We ran B3LYP-D4/C-PCM with no outer waters on aqueous [Au(NO3)(H2O)] (linear, singlet, ligand bound by 1 O; ligand, in any protonation state: nitrate) and found that its length of the gold–oxygen bond to the ligand is 2.046 Å and its d(Au–OH2) is 2.078 Å.